Calculated properties

1. V_O + 2 H near the a-Al2O3/a-SiO2 interface, 0.6 Å into the amorphous Al2O3 from interface 1: hybrid DFT (HSE06) (remark: one site in one model; a metastable level; includes a wider rearrangement of the stack; this method missed its lab check) E_t − E_v (+2/+1), a-Al2O3 4.83 eV, E_t − E_v (+1/0), a-Al2O3 1.38 eV